DFT-r2SCAN run on HfTaCN in P3m1, No. 156 finished: resistivity from phonons at 300 K (in the basal plane) = 38.52 μΩ cm, resistivity from phonons at 300 K (along c) = 19.29 μΩ cm, electron-phonon coupling constant λ = 0.405, electrons' mean free path at 300 K = 10.27 nm